First-principles data

TPSS run on orthorhombic Ru-Ni compound Ru₃Ni (Immm, orthorhombic) finished: density of states N(E) averaged over approximately EF ± 0.2 eV = 1.087 states/eV per atom, Fermi velocity averaged over the Fermi surface = 3.515 10⁵ m/s